Computed values

Formula  Space group  System  Theory  Formation energy E_f [eV]
PtSSe  P3m1  point defect S(Se)× (site 1 of 3), supercell size: 36 atoms, reference: pure elements  r2SCAN+rVV10  -0.1